First-principles data

We ran RPBE on GeH₄ on clean Cu(100) (coverage 0.99 per nm², reacted: split into GeH3 (on Cu) and H (on Cu), 1 Ge-H bond opened) and found that its closest bonding distance of adsorbate Ge to surface Cu is 2.55 Å.